First-principles data

Q: What does r2SCAN+rVV10 give for the etch step (*O)3SiF + HF(g) + NH3(g) → (*O)2SiF2 + *OH + NH3(g) (HF breaking the Si-O back bond, with NH3 as the proton's relay; once the site has reacted with 1 HF) on bare α-quartz SiO2(0001), closed by siloxane bridges (1.44 nm² cell)?
A: The length of the new Si-F bond in the product is 1.57 Å and the length of the new O-H bond in the product is 0.97 Å.

Q: What does LC-ωPBE-D3(BJ)/SMD//B3LYP-D4 give for Ga-P bond breaking by H<sub>3</sub>PO<sub>4</sub>(aq) in GaP modeled as a Ga(OH)<sub>2</sub>(H<sub>2</sub>O)-PH<sub>2</sub> cluster (with 1 additional explicit H₂O, etchant 1 mol/L, path beginning with the incoming ligand binding to the metal) (remark: this method missed its lab check; includes the metal's uptake of water; the metal may hold too few waters)?
A: The Gibbs energy of the reactant complex relative to the separated reactants (25 °C) is -32.3 kJ/mol, the Gibbs energy of the first transition state relative to the separated reactants (Ga-O forms, 25 °C) is 3.9 kJ/mol, the Gibbs energy of the first intermediate relative to the separated reactants (with the bond whole and a new group other than water on the metal, 25 °C) is -39.7 kJ/mol, the Gibbs energy of the second transition state relative to the separated reactants (2 H transfers, 25 °C) is 7.1 kJ/mol, the Gibbs energy of the second intermediate relative to the separated reactants (with the bond whole and a new group other than water on the metal, 25 °C) is -39.9 kJ/mol and the Gibbs energy of the product complex relative to the separated reactants (25 °C) is -44.7 kJ/mol.

Task: estimate the DD-PBE0 result for amorphous indium gallium oxide (In:Ga = 3:1 in atomic ratio) with interstitial oxygen (mean value over the sites) (remark: a learned potential made the glass; not checked against measurements; it may sooner change its charge at some sites; a lower hop is often missed).
Answer: lowest single-hop barrier (charge -2, the spare oxide ion moves on) 0.91 eV

Task: estimate the HSE06 on r2SCAN geometries result for GaAlAs<sub>2</sub> in the P-4m2 structure with 12.5% Si occupancy of the Ga sublattice (1.4×10²¹ cm⁻³) (neutral dopants arranged periodically in an ordered alloy, fixed undoped r2SCAN cell, without spin-orbit interaction) (remark: not checked against measurements).
Answer: energy of the conduction valley at Γ relative to the band edge (undoped host) 0.049 eV, change on doping in the energy of the conduction valley at Γ relative to the band edge -0.034 eV, energy of the conduction valley at 0.94 of the way from Γ to M relative to the band edge (undoped host) 0.254 eV and change on doping in the energy of the conduction valley at 0.94 of the way from Γ to M relative to the band edge 0.047 eV